DFT results

We ran HISS on O interstitial near the amorphous Al2O3/amorphous InGaZnO4 interface (0.9 Å into the amorphous Al2O3 from interface 2, bonded to 2 O at charge +2, bonded to 3 Al at charge -2, Fermi level at the VBM of amorphous InGaZnO4, against O2 molecules) (remark: one site in one model; not checked against measurements) and found that its formation energy (charge -1) is 4.13 eV and its formation energy (charge -2) is 6.51 eV. We ran HISS on a •N≡Ga3 dangling bond with the N replaced by S, near the interface of SiO2 on polar-face GaN (1.1 Å into the GaN from interface 2, the N face, (000-1), of GaN against SiO2) (remark: one site in one model; the defect moves or rebonds away from this site; the same calculation in HSE06 missed its lab check) and found that its transition level above valence band of GaN (+2/0) is 1.29 eV. We ran r²SCAN+rVV10 on the band of the Si-O stretch of O bonded to Hf and Si (mixed with the Hf-O stretch of O bonded to Hf and Si; one mode per cell) at the reacting site before the step Hf-O-H* + AlMe3 → Hf-O-AlMe2* + CH4 (earlier: HfCl4 binds at O-H and loses Cl as HCl, then H2O replaces the grafted group's Cl with OH, releasing HCl (three times)) on hydroxylated (101) face of α-cristobalite SiO2 with 4.9 OH nm⁻² present as single silanols (1.6 nm² cell) (remark: not checked against measurements) and found that its infrared intensity (per cell, field normal to the surface) is 430 km/mol. When the band of the symmetric C-H stretch of CH2 bonded to C and Zn (one mode per cell) at the reacting site after the step ZnEt2 → ZnEt* + Et* on adsorbate-free Mo(110) (1.1 nm² cell) is calculated with rev-vdW-DF2 (remark: not checked against measurements; the product may have lower forms), the infrared intensity (per cell, field normal to the surface) is 1.8 km/mol. We ran r²SCAN on r²SCAN+rVV10 geometries on hexagonal 2H-MoSe2 (P63/mmc) with Mo sites 4.17% occupied by Os (6.7×10²⁰ dopants/cm³) (bulk layered crystal, periodic array of neutral dopants, at the undoped r2SCAN+rVV10 lattice, site symmetry mm2, no spin-orbit coupling) (remark: not checked against measurements; another form is close in energy, and other methods may prefer it) and found that its calculated mean energy of the impurity band in the gap (above the valence band edge) is 0.46 eV, its calculated bottom of the impurity band in the gap (above the valence band edge) is 0.33 eV, its calculated top of the impurity band in the gap (above the valence band edge) is 0.53 eV, its filling of the impurity band in the gap is 100 %, its share on Os of the impurity band in the gap is 23 % and its share on Os's neighbors of the impurity band in the gap is 10 %. We ran r²SCAN+rVV10 on AlN in the flat-layer P6_3/mmc-type hexagonal structure (planarity imposed), with Mg on 8.33% and Hf on 8.33% of cation sites (clamped to the wurtzite phase's (0001) plane at 0% biaxial strain, one quasi-random Al40Mg4Hf4N48 cell) (remark: not checked against measurements) and found that its energy relative to the wurtzite film is 322.9 meV per formula unit. We ran B3LYP-D4/C-PCM on scission of the Sn-O linkage in Sn(OH)3-OIn(OH)2(H2O), a cluster model for an oxide containing In, Ga, Zn or Sn such as IGZO or ITO, by HCl in water (3 further explicit waters, etchant at 1 mol/L, its parts already together, a path on which the metal first binds the new group) (remark: this method missed its lab check; the metal has fewer neighbors than in many solids, so may react far more easily than its film; the metal may hold too few waters; ωB97M-V's barriers on metals are below measured ones; forms with a further bridge, which can be much lower, were left out) and found that its Gibbs energy rise at 25 °C (between the two points that set ωB97M-V's barrier) is 47.4 kJ/mol. We ran hybrid DFT (HSE06) on C on O's site next to Nb on Hf's site in monoclinic HfO2 (P21/c) (charge -2, spin 1/2, on the O site with 4 Hf at a mean 2.20 Å, about C1 symmetry, nucleus: Nb with 1 C at 1.99 Å and 6 O at 2.10 to 2.36 Å, part of the defect and with the most spin) (remark: not checked against measurements) and found that its quadrupole coupling eQVzz/h of ⁹³Nb is 98.7 MHz and its field-gradient asymmetry η is 0.81. When a complex of a carbon-on-oxygen substitution and a hafnium-on-zirconium substitution in monoclinic ZrO2 (P2_1/c) (charge -1, spin 1/2, on the O site with 4 Zr at a mean 2.21 Å, about C1 symmetry, nucleus: C with 3 Zr at 2.17 to 2.27 Å and 1 Hf at 2.23 Å, part of the defect and with the most spin) is calculated with r²SCAN on HSE06 geometries (remark: this charge is never the stable one; in a test radical the isotropic part was over 25% off the all-electron value), the isotropic ¹³C hyperfine coupling a is 73.7 MHz and the axial ¹³C hyperfine coupling b (A∥ = a + 2b) is 59.6 MHz. When an O atom (bonded to 2 Ga and 1 Zn; 3.14 Å from the defect) at an O vacancy (charge +2; the missing O was bonded to 1 Ga and 3 Zn; nearest metals Ga at 2.0 Å, Zn at 2.1 Å, Zn at 2.6 Å, Zn at 2.7 Å and Ga at 3.2 Å) in a-Ga-Zn-O (cation ratio Ga:Zn = 1:5) is calculated with LAK on r²SCAN geometries (remark: such values missed their lab check; a learned potential made the glass), the quadrupole coupling C_Q of ¹⁷O is 4.44 MHz. We ran PBEsol on r²SCAN geometries on the recoil ejection of O from the surface of initially clean Al(100) surface with O at a coverage of 3.1 × 10¹⁴ cm⁻² (kick along the outward normal to the O atom, which has 3 O-Al bonds to the surface and is outermost, 1.27 nm² cell at 0 K) (remark: the same calculation in r2SCAN missed its lab check on differences between elements' cohesive energies) and found that its frozen-atom removal energy (to take neutral O far away with every atom frozen) is 8.25 eV. When the reaction Sc(PMe3)* + 3 F* → Sc vacancy + ScF3(PMe3)(g) at a top Sc atom (originally bonded to 6 F) on sixfold-coordinated site on ScF3(100) (1.62 nm² cell) is calculated with RPBE//r²SCAN+rVV10 (remark: not checked against measurements; a state may be metastable; includes a rearrangement of the surface; the vacancy's form may be peculiar to r2SCAN+rVV10), the desorption energy of the etch product is 3.59 eV. We ran DD-r²SCAN on a nickel substitutional in diamond-cubic Ge (Fd-3m) (in its lowest form at each charge) (remark: the spin is unsure) and found that its lowest principal value of the elastic dipole (positive if it expands the crystal) (charge -1, Fermi level at the valence band top) is -9.2 eV, its middle principal value of the elastic dipole (positive if it expands the crystal) (charge -1, Fermi level at the valence band top) is -4.3 eV and its highest principal value of the elastic dipole (positive if it expands the crystal) (charge -1, Fermi level at the valence band top) is 2.9 eV. We ran DFT-PBEsol on one iridium atom adsorbed on a 1T-phase HfSe2 monolayer (remark: the same calculation in r2SCAN+rVV10 missed its lab check on barriers) and found that its hopping diffusion barrier in the easiest direction is 0.621 eV. When the reaction BH3(g) + Cl* → BH2* + HCl(g) (exchange with a surface group; the two bonds swap partners) at a surface Ge atom next to Ge on Cl-covered Si(001)-2×1 (2.36 nm² cell) is calculated with ωB97M-V//r²SCAN+rVV10 (remark: not checked against measurements), the reaction energy (from the separated reactants to the separated products) is 0.43 eV. We ran optB88-vdW on rev-vdW-DF2 geometries on an ordered monolayer of the amine C8H19N (R-NH2 → RNH2*, R = octyl) on bare Ag(111) substrate (remark: this kind of calculation missed its lab check; at one density or more, not every molecule is bonded to the surface) and found that its packing density with the lowest energy per molecule (out of 3.97, 4.63 and 5.56) is 5.56 molecules/nm². We ran r²SCAN with half a core hole on an O atom (neighbours Ga at 1.84 Å (which has 4 O), In at 2.02 Å (6 O), In at 2.10 Å (6 O); 2.98 Å from the defect) at an O vacancy (charge 0; the missing O was bonded to 2 Ga and 1 Zn; nearest metals Ga at 1.5 Å, Ga at 1.7 Å, Zn at 2.1 Å, Ga at 3.2 Å and In at 3.5 Å) in a-InGaZnO (In:Ga:Zn = 10:1:1) (1 eV broadening, energy scale calibrated to ZnO's measured peak) (remark: not checked against measurements; a learned potential made the glass; it may ionize in a larger cell) and found that its peak cross-section of the O K-edge absorption (1st of 3 peaks) is 1.02 Mb, its peak cross-section of the O K-edge absorption (2nd of 3 peaks) is 0.94 Mb and its peak cross-section of the O K-edge absorption (3rd of 3 peaks) is 0.91 Mb. When (0001) cleavage with Mn replacing Ru atoms at the fracture plane in hexagonal Ru (P6_3/mmc) (3.95 Mn per nm² or 1 per 4 primitive cells of the plane, neutral cell, cut between atomic planes 2.13 Å apart) is calculated with DFT (r2SCAN) (remark: r2SCAN probably overstates the clean faces' magnetism), the traction (at a rigid opening of 2.2 Å) is 7.43 GPa. We ran optB88-vdW//rev-vdW-DF2 on the SiH3CH3* → CH3* + SiH3* step on a mixed Ni/Si-terminated NiSi(111) slab carrying 2.6 co-adsorbed PF3 per nm² (1.16 nm² cell) (remark: the same calculation in rev-vdW-DF2 missed its lab check on clean surfaces' barriers) and found that its activation barrier from the adsorbed reactant is 1.59 eV, its reverse activation barrier from the separately adsorbed products is 2.87 eV and its energy of the transition state relative to the gas-phase reactant is 1.12 eV. When Al0.67Sc0.33N in the flat-layer P6_3/mmc-type hexagonal structure (planarity imposed), with Ca on 2.08% and Ti on 2.08% of cation sites (stress-free, one quasi-random Al30Sc16TiCaN48 cell) is calculated with HSE06 on r²SCAN+rVV10 geometries (remark: not checked against measurements), the energy relative to the wurtzite phase is 65.3 meV per formula unit. We ran r²SCAN on HSE06 geometries on Sc on La's site in hexagonal La2O3 (P-3m1) (charge -1, spin 1/2, about Cs symmetry, nucleus: La with 7 O at 2.36 to 2.84 Å, 5.34 Å from the atom with the most spin) (remark: hardly checked against measurements for such a metal; the cell is far too small for this state; the orbital term is left out, and may be large; the isotropic part lacks core polarization) and found that its isotropic ¹³⁹La hyperfine coupling a is -8.34 MHz and its axial ¹³⁹La hyperfine coupling b (A∥ = a + 2b) is 3.59 MHz. We ran HSE06 on r²SCAN geometries on interstitially incorporated Na in amorphous HfAl2O5 (charge +1, Fermi level at mid-gap, mean over cells' lowest sites) (remark: not checked against measurements; a learned potential made the glass; the glass settled further in some cells) and found that its solution energy (against a free Na atom) is -2.75 eV. When a C atom (in C6H14NSi; bonded to 3 H and C; one of 4 alike) of reacted SiH3(NiPr2) (split into C6H14NSi (on Ir) and 3 × H (on Ir)) on bare Ir(111) (coverage 0.98 per nm²) is calculated with r²SCAN ΔSCF on r²SCAN+rVV10 geometries (remark: not checked against measurements; other products may be lower; the hole is probably overscreened in this small cell; a charge-transfer final state, so the main line may lie higher), the core-level C 1s binding-energy shift (relative to C bonded to 3 H and C in gaseous SiH3(NiPr2), after adding the adsorbate-free surface's work function) is -0.14 eV. We ran r²SCAN+rVV10 on the reaction O-SnBr3* + H2O → O-SnBr2(OH)* + HBr (co-reactant's ligand exchange; following O-H* + SnBr4 → O-SnBr3* + HBr; the grafted Sn is bonded to one O and two OH of the surface) on (010)-oriented β-Ga2O3 with a hydroxylated surface, 5.8 terminal and 5.8 bridge-bonded OH per nm² (1.37 nm² cell) (remark: the saddle covers only part of the step) and found that its Bader charge of the reacting Sn atom at the transition state is 2.30 e, its Bader charge of the reacting Br atom at the transition state is -0.68 e, its Bader charge of the reacting O atom at the transition state is -1.20 e and its Bader charge of the reacting H atom at the transition state is 0.62 e. When an As dangling bond (backed by one Al, one Ga and one In) with added OH (charge -1; spin moment 1 μB; 0.1 Å into the In0.5Ga0.5As from the interface; nearest its centre are H at 1.2 Å, O at 1.3 Å and Al at 1.7 Å) in a stack of Al2O3 on the As-terminated (001) face of In0.5Ga0.5As is calculated with PBEsol on HSE06 geometries (remark: atoms' shifts narrowly missed their lab check; one small model of the interface; the alloy is an ordered stand-in; the passivant doesn't stay bonded at the defect; the defect has rebonded away from its first site), the initial-state Al 2p binding-energy shift caused by the defect (one atom 1.7 Å from the defect's centre) is -0.37 eV, the initial-state As 3d binding-energy shift caused by the defect (one atom 2.3 Å from the defect's centre) is -0.36 eV, the initial-state O 1s binding-energy shift caused by the defect (one atom 2.5 Å from the defect's centre) is -0.27 eV, the initial-state O 1s binding-energy shift caused by the defect (one atom 3.0 Å from the defect's centre) is -0.23 eV, the initial-state Ga 2p binding-energy shift caused by the defect (one atom 3.1 Å from the defect's centre) is -0.14 eV and the initial-state O 1s binding-energy shift caused by the defect (one atom 3.1 Å from the defect's centre) is -0.55 eV. We ran LDA on PBEsol geometries on randomly placed Mg atoms on Ta sites in Ta (Im-3m) (12.0 per 100 lattice sites) and found that its density of states at the Fermi level is 1.1 states/(eV atom). We ran PBEsol at r²SCAN's lattice on a nitrogen-on-oxygen substitution in bixbyite Sc2O3 (charge -1, C1 symmetry, local vibrational mode: the only one) (remark: its lab check passed, but had no case like this; may lie within the host's longitudinal optical band) and found that its harmonic wavenumber is 715 cm-1. When wurtzite GaN with Zn on 4.17% of the cation sites and Sn on 4.17% of the cation sites (stress-free, one quasi-random Ga44Zn2Sn2N48 cell, uniform polarization reversal through the layered hexagonal structure) is calculated with DFT-PBEsol (remark: not checked against measurements), the switching barrier is 441.9 meV per formula unit, the energy of the reversed state relative to the start, with the dopants left in place is 1.2 meV per formula unit and the spontaneous polarization (half the charge switched along c) is 132.3 μC/cm². When the Si(SiH3)3–Cl + HF reaction in water (Si–Cl cleavage, cluster model of Si following a halogen etch) (3 further explicit waters, etchant at 1 mol/L, associative path) is calculated with r²SCAN-D4/SMD//B3LYP-D4 (remark: this method missed its lab check; a lower path may exist), the Gibbs energy barrier at 25 °C (largest rise from the reactants or any minimum reached first) is 28.6 kJ/mol and the log10 of the Eyring rate per bond in s⁻¹ (25 °C, 1 mol/L of etchant) is 7.8. We ran DFT-PBEsol on the band of the antisymmetric Mo-F stretch of F bonded to Mo (mixed with the Mo-O stretch of OH bonded to Mo; the higher in wavenumber of 2 such; one mode per cell) at the reacting site after the step O-MoF5* + H2O → O-MoF4(OH)* + HF (earlier: MoF6 binds at O-H and loses F as HF) on hydroxylated α-Al2O3(0001), with 15.3 bridging OH per nm² (1.4 nm² cell) (remark: such values missed their lab check in r2SCAN+rVV10; the product may have lower forms; less sure, as it couples to atoms that were held) and found that its harmonic wavenumber is 669 cm-1. When a complex of oxygen at an interstitial site and an aluminum vacancy in tetragonal Al3Os2 (I4/mmm) (vacancy on the 2a Al site) is calculated with LAK + defect scattering theory (remark: not checked against measurements; only metastable, as the same atoms are lower as a pair), the residual resistivity in the dilute limit (averaged over directions) is 66.3 μΩ cm per at.%. We ran HSE06 ΔSCF on r²SCAN geometries on a complex of a fluorine-on-oxygen substitution and a zirconium-on-yttrium substitution in bixbyite Y2O3 (charge 0, on the Y site with 6 O at 2.25 to 2.33 Å, atom: F with 3 Y at 2.25 to 2.38 Å and 2 O at 2.80 to 2.86 Å, part of the defect) (remark: such values missed their lab check, which had only other elements) and found that its core-level F 1s binding-energy shift (relative to F on O's site at charge +1) is -1.03 eV.